First-principles data

According to r²SCAN+rVV10, a surface O atom (bonded to 2 Hf, and to Hf of the adsorbate; 0.6 Å below the adsorbate-free surface's top heavy atom) beside the adsorbed product of the step (O)2Hf(NMe2)2* + H2O → (O)2Hf(NMe2)(OH)* + HNMe2 (earlier: Hf(NMe2)4 binds at O-H and loses NMe2 as HNMe2, then the grafted group loses NMe2 as HNMe2 to another O-H) on hydroxylated monoclinic HfO2(-111), with 2.3 terminal OH and 2.3 bridging OH per nm² (coverage 0.76 per nm²) (remark: the product may have lower forms) has a shortest O-Hf bond distance of 2.09 Å, a longest O–Hf bond of 2.23 Å and a substrate–adsorbate bond distance d(O–Hf) of 1.98 Å.